DFT results

| crystal | symmetry | functional | shear elastic modulus [GPa] | E [GPa] |
|---|---|---|---|---|
| trigonal F2 S1 Sr2 | P-3m1 | r²SCAN | 35 | 87 |